First-principles data

r2SCAN predicts that the (013) surface of HfFeP (Pnma) has a surface formation energy of 1.9 J/m2.